Simulation summary

ordered Cd₀.₅Hg₀.₅Se [P4̄m2], (001) plane strained biaxially by -0.5% by SevenNet-l3i5+D3(BJ) (machine-learned potential) → volume 29.1 Å³ per atom
Nb2WMoS8 [P3m1], +2% biaxial strain in the (0001) plane by GFN1-xTB (tight binding) (remark: doubtful: it relaxed to a cell whose proportions differ from the given one's by over 8%) → volume 17.4 Å³ per atom
SnSi3 [P3m1], +1.6% uniaxial strain along [11-20], other dimensions held by GGA-PBEsol (remark: doubtful: it includes the strain energy of another functional's geometry) → energy relative to the unstrained cell -0.173 meV/atom
cubic SrSnO₃ by LDA (VWN) (remark: doubtful) → hole mass (harmonic mean over directions) 0.986 m_e
Pb2SeTe [P3m1] by LDA → volume 37.0 Å³ per atom
GaS [R3̄m], (0001) plane strained biaxially by +2.4% by SevenNet-0+D3(BJ) (machine-learned potential) → lowest optical phonon at the zone centre (negative if imaginary) 46.61 cm⁻¹
La₂RuAlO₆ [P4/mmm], P = 4 GPa by r²SCAN → density of states within about 0.2 eV of the Fermi level 0.216 states/eV per atom, spin polarisation near the Fermi level -23.43 %
Mo₃ReS₈ [Pmm2] by PBE+D3(BJ) → lattice constant a 3.134 Å, lattice constant b 12.05 Å, lattice constant c 5.451 Å, density 5.894 g/cm³, mean distance to the nearest neighbour 2.392 Å, shortest distance from Mo to its first shell of neighbours 2.397 Å